{"formula": "La2Tc2O7 (210)", "sg": "No. 227", "xc": "DFT (r2SCAN)", "remark": "may be polar", "surface energy [J/m²]": 1.60}